At the HSE06 hybrid DFT level, a C substitutional on B in c-BN (charge 0, spin 1/2, about C3v symmetry, nucleus: N with 4 B at 1.55 to 1.56 Å, 3.75 Å from the atom with the most spin, mean of 3 alike) (remark: this charge is never the stable one) shows a principal ¹⁴N hyperfine value (smallest in size) of 5.12 MHz, a principal ¹⁴N hyperfine value (middle in size) of 5.14 MHz, a principal ¹⁴N hyperfine value (largest in size) of 5.99 MHz and a core-polarization part of the isotropic ¹⁴N hyperfine coupling of -0.11 MHz.

According to HSE06 hybrid DFT, Al on the N site in wurtzite AlN (P6₃mc) (charge +1, spin 3/2, about C3v symmetry, nucleus: N with 4 Al at 1.88 to 1.89 Å, 2.95 Å from the atom with the most spin, mean of 3 alike) has a principal ¹⁴N hyperfine value (smallest in size) of 7.34 MHz, a principal ¹⁴N hyperfine value (middle in size) of 7.36 MHz, a principal ¹⁴N hyperfine value (largest in size) of 11.7 MHz and a core-polarization part of the isotropic ¹⁴N hyperfine coupling of -1.29 MHz.

According to HSE06 hybrid DFT, N on O's site next to interstitial H in monoclinic HfO2 (P21/c) (charge -1, spin 1/2, on the O site with 3 Hf at a mean 2.08 Å, about C1 symmetry, nucleus: N with 1 H at 1.03 Å and 3 Hf at 2.10 to 2.17 Å, part of the defect, 2.15 Å from the atom with the most spin) (remark: this charge is never the stable one) has a principal ¹⁴N hyperfine value (smallest in size) of -0.02 MHz, a principal ¹⁴N hyperfine value (middle in size) of -0.17 MHz, a principal ¹⁴N hyperfine value (largest in size) of -0.49 MHz and a core-polarization part of the isotropic ¹⁴N hyperfine coupling of 0.27 MHz.

At the HSE06 hybrid DFT level, a Fe substitutional on Si in β-Si₃N₄ (P6₃/m) (charge 0, spin 2, about Cs symmetry, nucleus: N with 3 Si at 1.73 to 1.74 Å, 4.45 Å from the atom with the most spin) (remark: the ground state is unsure) shows a principal ¹⁴N hyperfine value (smallest in size) of -0.11 MHz, a principal ¹⁴N hyperfine value (middle in size) of -0.19 MHz, a principal ¹⁴N hyperfine value (largest in size) of -1.15 MHz and a core-polarization part of the isotropic ¹⁴N hyperfine coupling of 0.34 MHz.

At the HSE06 hybrid DFT level, the N self-interstitial next to the N self-interstitial in hexagonal GaN (charge +1, spin 1/2, about C1 symmetry, nucleus: N with 2 N at 1.34 to 1.40 Å and 1 Ga at 1.87 Å, part of the defect and with the most spin, mean of 2 alike) shows a principal ¹⁴N hyperfine value (smallest in size) of 1.15 MHz, a principal ¹⁴N hyperfine value (middle in size) of 1.77 MHz, a principal ¹⁴N hyperfine value (largest in size) of 70.8 MHz and a core-polarization part of the isotropic ¹⁴N hyperfine coupling of -22.6 MHz.

According to HSE06 hybrid DFT, a N substitutional on O next to a N substitutional on O in corundum (Al₂O₃) (charge +2, spin 1, about C1 symmetry, nucleus: N with 1 N at 1.28 Å and 3 Al at 1.94 to 2.25 Å, part of the defect and with the most spin) has a principal ¹⁴N hyperfine value (smallest in size) of -12.3 MHz, a principal ¹⁴N hyperfine value (middle in size) of 12.8 MHz, a principal ¹⁴N hyperfine value (largest in size) of 30.1 MHz and a core-polarization part of the isotropic ¹⁴N hyperfine coupling of -21.6 MHz.

According to HSE06 hybrid DFT, a N substitutional on O next to a C substitutional on O in α-quartz SiO₂ (charge 0, spin 1/2, about C1 symmetry, nucleus: N with 1 C at 1.45 Å and 2 Si at 1.75 to 1.76 Å, part of the defect, 1.45 Å from the atom with the most spin) has a principal ¹⁴N hyperfine value (smallest in size) of -4.42 MHz, a principal ¹⁴N hyperfine value (middle in size) of -4.85 MHz, a principal ¹⁴N hyperfine value (largest in size) of 24.1 MHz and a core-polarization part of the isotropic ¹⁴N hyperfine coupling of -8.99 MHz.

At the HSE06 hybrid DFT level, a N substitutional on C next to an As substitutional on Si in 4H-SiC (P6₃mc) (4H polytype, charge +1, spin 1/2, on the hexagonal site of C and the quasi-cubic site of Si, about Cs symmetry, nucleus: N with 3 Si at 1.80 to 1.81 Å, part of the defect, 2.39 Å from the atom with the most spin) shows a principal ¹⁴N hyperfine value (smallest in size) of 60.6 MHz, a principal ¹⁴N hyperfine value (middle in size) of 60.7 MHz, a principal ¹⁴N hyperfine value (largest in size) of 97.4 MHz and a core-polarization part of the isotropic ¹⁴N hyperfine coupling of -11.5 MHz.

According to HSE06 hybrid DFT, a N-site vacancy in sinoite (Si₂N₂O) (charge -2, spin 1/2, about C1 symmetry, nucleus: N with 3 Si at 1.68 to 1.88 Å, 1.88 Å from the atom with the most spin) has a principal ¹⁴N hyperfine value (smallest in size) of 37.7 MHz, a principal ¹⁴N hyperfine value (middle in size) of 38.2 MHz, a principal ¹⁴N hyperfine value (largest in size) of 43.1 MHz and a core-polarization part of the isotropic ¹⁴N hyperfine coupling of -0.75 MHz.

At the HSE06 hybrid DFT level, a N substitutional on O in rutile SnO₂ (P4₂/mnm) (charge 0, spin 1/2, about C2v symmetry, nucleus: N with 3 Sn at 2.10 to 2.11 Å, part of the defect and with the most spin) shows a principal ¹⁴N hyperfine value (smallest in size) of -10.0 MHz, a principal ¹⁴N hyperfine value (middle in size) of -10.5 MHz, a principal ¹⁴N hyperfine value (largest in size) of 114 MHz and a core-polarization part of the isotropic ¹⁴N hyperfine coupling of -42.9 MHz.